We ran r2SCAN on HSE06 geometries on the complex formed by indium-site gallium and indium-site molybdenum in bixbyite In₂O₃ (space group Ia3̄, #206) (charge +1, spin 1, on the In site with 6 O at a mean 2.18 Å and the In site with 6 O at a mean 2.19 Å, about C1 symmetry, nucleus: O with 1 Mo at 2.00 Å, 1 Ga at 2.24 Å and 2 In at 2.24 to 2.27 Å, 2.0 Å from the atom with the most spin) (remark: the sign means little, as η is near 1) and found that its eQV_zz/h at the ¹⁷O nucleus is 2.60 MHz.

When a foreign In atom on the (111) crystal face of Rh (space group Fm3̄m, #225) (unreconstructed stepped (332) surface, 12.3 Å wide terraces, close-packed B steps with triangular microfacets, one first-layer Rh at the step bottom replaced by In every 8.0 Å along the step) is calculated with PBEsol (remark: converged only to about 0.04 eV), the work function change relative to the clean surface is -0.03 eV.

We ran HSE06 on the complex formed by zinc-site silver and oxygen-site nitrogen in wurtzite ZnO (charge -1, spin 1/2, about C3v symmetry, nucleus: O with 3 Zn at 1.92 to 1.93 Å and 1 Ag at 2.25 Å, 3.59 Å from the atom with the most spin, mean of 3 alike) and found that its isotropic hyperfine interaction with the oxygen-17 nucleus is -8.27 MHz, its ¹⁷O anisotropic HFCC A_aniso (A∥ = A_iso + 2A_aniso) is -5.10 MHz, its eQV_zz/h at the ¹⁷O nucleus is 1.56 MHz, its asymmetry parameter of the electric-field-gradient (EFG) tensor is 0.17, its spin-up minus spin-down electron count in the atom's Voronoi cell is 0.029 electrons and its spin-up minus spin-down s occupation in the atom's PAW sphere is 0.001 electrons.

When a surface W atom (bonded to 10 W, and to I of the adsorbate; level with the adsorbate-free surface's top heavy atom; one of 10 alike) beside reacted SiI4 (split into Si (on W) and 4 × I (on W)) on pristine tungsten (110) substrate (coverage = 0.88/nm2) is calculated with r2SCAN ΔSCF on r2SCAN+rVV10 geometries (remark: its lab check passed, but had no case like this; other products may be lower), the W 4f7/2 core-level binding energy relative to EF (calibrated against one experimental peak) is 31.17 eV, the W 4f7/2 binding energy shift relative to the substrate peak is -0.22 eV, the initial-state part of BE(W 4f7/2) − BE(substrate W 4f7/2) is -0.10 eV and the final-state contribution to the W 4f7/2 core-level shift relative to the substrate peak is -0.12 eV.

When SiH₄* dissociation to SiH₃* + H* over Si-precovered, Si-terminated NbSi₂(101̄2) (13.7 adatoms/nm²) (slab cell with a surface area of 1.53 nm²) is calculated with harmonic transition-state theory on RPBE//rev-vdW-DF2 (remark: the layer has a lower arrangement that the search missed), the log10 of the backward rate constant in site⁻¹ s⁻¹ at 300 °C and unit coverages is -1.6 and the log10 of the probability of reaction per surface impingement from the gas at 300 °C is -10.5.

We ran PBEsol ΔSCF on r2SCAN+rVV10 geometries on a surface Hf atom (bonded to 6 O, and to N of the adsorbate; 1.1 Å below the adsorbate-free surface's top heavy atom) beside intact adsorbed pyridine on hydroxylated monoclinic HfO₂(001) surface (7.6 bridging OH/nm²) (coverage = 0.95/nm2) (remark: its lab check passed, but had no case like this; its calibration, in a metal, may not carry over; less sure for a transition metal in a compound) and found that its Hf 4f7/2 core ionization energy (relative to the vacuum level of the surface with no adsorbate, calibrated using one experimental peak) is 20.94 eV.

When N-on-O substitution near the SiO₂/polar GaN interfaces (1.3 Å from the Ga-face GaN (0001) interface (interface 1) into the amorphous SiO₂, bonded to 1 Ga + 1 Si) is calculated with HSE06 (remark: one site in one model; includes a wider rearrangement of the stack; not converged with the cell's size; this method missed its lab check; includes rebonding), the total mass-weighted displacement, +3/0 is 21.7 amu^½ Å.

When polar orthorhombic (Pca21) Hf0.75Zr0.25O2 with Mg on 6.25% of the cation sites and compensating vacancies on 3.12% of the O sites (stress-free, one quasi-random Hf23Zr7Mg2O62 cell, uniform polarization reversal with oxygen crossing the cation planes, through Pbcm) is calculated with LDA (remark: the same calculation in r2SCAN+rVV10 missed its lab check; real films switch at far lower fields), the intrinsic switching field from the maximum slope of the energy path, forward is 23.0 MV/cm and the intrinsic coercive field from the maximum slope of the switching path, backward is 16.7 MV/cm.